Calculated properties

monoclinic CdBi3O5I in P2_1 by r2SCAN+D4 => density 7.80 g/cm^3